Compound; Space group; System; Theory; Remark; Result
Pb₅Se₄Te; I4/mmm, No. 139; -; r2SCAN meta-GGA; -; "unit-cell parameter a 4.427 Å; cell parameter along the c axis 31.24 Å; crystallographic density Dx 8.024 g cm⁻³; avg. NN distance rNN 3.080 Å"
intermetallic WSn₂; Fddd, No. 70; -; DFT (PBEsol); -; bulk elastic modulus 140 GPa
scandium tantalate; Cmmm, No. 65; -; rSCAN; without LO-TO splitting; ω_max(Γ) 831 cm^-1
carbonyl sulfide; R3m, No. 160; ε_biax = +1% in the (101̄0) plane; rev-vdW-DF2; -; theoretical lowest direct bandgap 4.673 eV